{"compound": "rhombohedral ScNbC₂", "space_group": "R3̄m, No. 166", "method": "DFT (PBEsol)", "formation energy [eV atom⁻¹]": -0.69}
{"compound": "rutile TiO2", "space_group": "P42/mnm", "system": "+3% biaxial strain in the (100) plane", "method": "PET-MAD-S 1.6 (machine-learned potential)", "remark": "without LO-TO splitting", "highest optical phonon frequency at Γ [1/cm]": 761, "experiment": "unstrained TiO2 (rutile, P42/mnm): highest zone-centre phonon = 826 cm⁻¹ (Raman-active B2g mode)"}
{"compound": "cubic LiZnAuSn", "space_group": "F4̄3m, No. 216", "system": "at 4.5 GPa", "method": "r2SCAN+SOC", "density of states within about 0.2 eV of the Fermi energy [states/eV per atom]": 0.203, "Fermi velocity averaged over the Fermi surface [10⁵ m/s]": 10.59}
{"compound": "trigonal TaWCN", "space_group": "P3m1, No. 156", "method": "DFT (PBE)", "density of states within about 0.2 eV of the Fermi energy [states/eV per atom]": 0.299, "Fermi velocity averaged over the Fermi surface [10⁵ m/s]": 2.923}
{"compound": "Ta₂NiSe₅", "system": "freestanding sheet, under an in-plane biaxial strain of +1.5%", "method": "DFT (PBE)", "work function [eV]": 5.04}
{"compound": "tetragonal Pb₂SnHgTe₄", "space_group": "P4/mmm, No. 123", "method": "DFT (PBEsol)", "density of states within about 0.2 eV of the Fermi energy [states/eV per atom]": 0.284, "Voigt–Reuss–Hill shear modulus [GPa]": 18.56, "E_VRH [GPa]": 49.09, "stiffness matrix element C11 [GPa]": 75.77, "stiffness matrix element C12 [GPa]": 48.60, "stiffness matrix element C13 [GPa]": 18.98}
{"compound": "trigonal InGaAl₂Sb₄", "space_group": "P3m1, No. 156", "system": "-3% biaxial strain parallel to (0001)", "method": "PET-MAD-S 1.6 (machine-learned potential)", "average volume per atom [Å^3/atom]": 29.3}
{"compound": "tetragonal BaPbSn₂O₆", "space_group": "P4/mmm, No. 123", "system": "-3% uniaxial deformation along [110], cell otherwise fixed", "method": "SevenNet-l3i5 (machine-learned potential)", "strain energy per atom [meV per atom]": 10.79, "applied uniaxial stress (σ > 0 for tension) [GPa]": -8.246}
{"compound": "rhombohedral GeScInS₄", "space_group": "R3m, No. 160", "method": "rVV10", "remark": "doubtful: the gap is so narrow that the bands may be inverted", "directional harmonic mean hole mass ⟨1/m_h*⟩⁻¹ [m0]": 0.689}
{"compound": "tetragonal HfZr₃O₈", "space_group": "I4̄2m, No. 121", "system": "+1.5% biaxial strain in (110), no Poisson relaxation", "method": "PET-OMat-S (machine-learned potential)", "strain energy per atom [meV per atom]": 5.339, "mean biaxial stress (tension positive) [GPa]": 4.601}
{"compound": "LaAlO3", "space_group": "P3m1", "method": "PBEsol0", "calculated band gap [eV]": 4.14, "experiment": "LaAlO3 (perovskite): band gap = 5.6 eV (d-state bandgap)"}
{"compound": "trigonal TiSi₂NbC₄", "space_group": "P3m1, No. 156", "system": "-2.4% biaxial strain parallel to (0001)", "method": "DFT (PBE)", "density of states within about 0.2 eV of the Fermi energy [states/eV per atom]": 0.320}